Computed values

ScInN$_2$ (R$\bar{3}$m), biaxially strained by +3% in the (10$\bar{1}$0) plane, cell otherwise fixed by PBEsol (remark: doubtful) → E$_{strain}$ 28.47 meV/atom